Computed values

Zr₂Ti₂CuAg (space group P4mm) by r2SCAN => density of states within about 0.4 eV of the Fermi energy 0.839 states/eV per atom, G_Hill 43.27 GPa, Young's modulus (Voigt–Reuss–Hill average) 115.4 GPa, mixing energy relative to ZrTiAg and ZrTiCu in the P4/nmm structure 9.802 meV atom⁻¹, Hill-averaged Poisson ratio 0.333, longitudinal wave velocity of the polycrystalline aggregate 5.034 km/s
Ti2Se3 (space group R-3), neutral Ti vacancy (site 2 of 3), 30-atom cell by r2SCAN => density of states within about 0.4 eV of the Fermi energy 0.529 states/eV per atom
SnGe2 (space group I41/amd), As substituting for Sn, 1 in 10 by r2SCAN+rVV10 => density of states within about 0.4 eV of the Fermi energy 0.153 states/eV per atom
Nb₂N₃ (space group Pnma) by PBEsol => density of states within about 0.4 eV of the Fermi energy 0.280 states/eV per atom
diiron silicide (space group P3̄m1) by PBEsol => density of states within about 0.4 eV of the Fermi energy 0.672 states/eV per atom, spin polarisation near the Fermi level 22.56 %, largest atomic spin magnetic moment 2.553 μB
Hf₅ZnSb₃ (space group P6₃/mcm), neutral Zn-site vacancy (V(Zn)), 36-atom host supercell by PBEsol => density of states within about 0.4 eV of the Fermi energy 0.550 states/eV per atom
BaFeP (space group P4/nmm), neutral Fe-site vacancy (V(Fe)), 24-atom host supercell by r2SCAN => density of states within about 0.4 eV of the Fermi energy 0.759 states/eV per atom
Ti₃W (space group Cmcm), neutral W-site vacancy (V(W)), 32-atom host supercell by r2SCAN => density of states within about 0.4 eV of the Fermi energy 1.264 states/eV per atom
Ti₆AlAs₂ (space group P6̄2m), substitutional Cd impurity at the Al site (Cd(Al)), 16.7% Cd-doped by LDA => density of states within about 0.4 eV of the Fermi energy 0.719 states/eV per atom
Fe₃Pd₂ (space group P4/mmm) by WC => density of states within about 0.4 eV of the Fermi energy 0.814 states/eV per atom, spin polarisation near the Fermi level -59.79 %, largest atomic spin magnetic moment 3.036 μB
AuIn (space group P2₁/m), neutral Au-site vacancy (V(Au)), 24-atom host supercell by HSE06 => density of states within about 0.4 eV of the Fermi energy 0.287 states/eV per atom
Hf₆PdIn₂ (space group P6̄2m), substitutional Cd impurity at the In site (Cd(In)), 1/6 substitution by r2SCAN => density of states within about 0.4 eV of the Fermi energy 0.895 states/eV per atom
SnPtS₃Te (space group Cm), neutral S-site vacancy (V(S)) (site 3 of 6), 24-atom host supercell by HSEsol => density of states within about 0.4 eV of the Fermi energy 0.077 states/eV per atom
TiAg₂Cu₃Al₄ (space group Cm) by HSE06 => density of states within about 0.4 eV of the Fermi energy 0.361 states/eV per atom
Sc3RuCo2Ga3 (space group P31m), neutral Ru-on-Ga antisite, 27-atom cell by r2SCAN+rVV10 => density of states within about 0.4 eV of the Fermi energy 0.717 states/eV per atom, spin polarisation near the Fermi level -16.64 %, cell spin magnetic moment 4.809 μB, largest atomic spin magnetic moment 1.332 μB
Pd₂InSb (space group P6̄m2) by N12 => density of states within about 0.4 eV of the Fermi energy 0.494 states/eV per atom